First-principles data

Calculations on a defect pair of a substitutional Zr impurity at the Hf site and a substitutional Ta impurity at the Hf site in monoclinic HfO₂ (space group No. 14) (charge -1, spin 1, about C1 symmetry, nucleus: Hf with 7 O at 2.06 to 2.25 Å, 3.39 Å from the atom with the most spin) with r²SCAN on HSE06 geometries yield a Voronoi spin population of the atom of 0.016 electrons.
With r2SCAN meta-GGA, we obtain for an unsupported (110) film with a thickness of 0.83 nm, made of OsSi (space group No. 221) (decomposed using atomic-sphere projections, conduction along [001] at 300 K, film of 4 atomic planes) a layer-resolved ballistic conductance fraction (layer 1 from the top, mixed Os–Si plane) of 33.5 % and a layer-resolved ballistic conductance fraction (layer 2 from the top, mixed Os–Si plane) of 16.5 %.
With DD-r²SCAN, we obtain for a defect pair of H at an interstitial site and a substitutional Cl impurity at the C site in 4H-SiC (C k-site, spin moment 1 μB at q = +1, 0 μB at q = 0, not the ground-state structure at q = 0 but a metastable one) (remark: depends on the cell's size; such values missed their lab check) a Franck–Condon relaxation energy in charge state +1 after a vertical transition from charge state 0 of 0.54 eV, a Huang–Rhys factor on the q = +1 potential energy surface, starting from the q = 0 structure of 9.0, a ħΩ (charge +1, +1/0 configuration coordinate) of 54 meV, a Franck–Condon relaxation energy in charge state 0 after a vertical transition from charge state +1 of 0.37 eV, a Huang–Rhys factor on the q = 0 potential energy surface, starting from the q = +1 structure of 6.0 and a ħΩ (charge 0, +1/0 configuration coordinate) of 53 meV.
Calculations on a substitutional Ru impurity at the Al site in α-Al₂O₃ (charge -2, spin 1/2, about C1 symmetry, nucleus: O with 4 Al at 1.84 to 2.02 Å, 4.77 Å from the atom with the most spin) with r²SCAN on HSE06 geometries (remark: this charge is never the stable one) yield a ¹⁷O quadrupole coupling constant of 3.38 MHz and a Voronoi spin population of the atom of 0.005 electrons.